Simulation summary

Sr4La2Bi2Mg3NiTa4O24 (P-1, No. 2) by HSE06 => calculated band gap 4.7 eV
TiP2O7 (P2_1/c, No. 14) by r2SCAN+rVV10 => volume per atom 12 Å³/atom